Computed values

Task: estimate the r²SCAN+rVV10 with HSE06 band edges result for 1L-MgPSe₃/1L-phosphorene.
Answer: electron barrier from the lower sheet into the upper 0.283 eV